Q: What does r2SCAN give for an O vacancy with 2 F atoms added near the interface between Al2O3 and Al0.25Ga0.75N(0001) (0.8 Å into amorphous Al2O3 from interface 1 (Ga face, (0001), of Al0.25Ga0.75N)) (remark: one site in one model; a nearby site is lower; a lower state of another sort isn't counted; a lower structure may be missing; not checked against measurements)?
A: The binding energy (positive if bound) relative to 2 separate atoms of interstitial F 5.2 Å into the amorphous Al2O3 (Fermi level at the VBM of Al0.25Ga0.75N) is 1.86 eV and the binding energy (positive if bound) relative to 2 separate atoms of interstitial F 5.2 Å into the amorphous Al2O3 (Fermi level at mid-gap of Al0.25Ga0.75N) is 1.86 eV.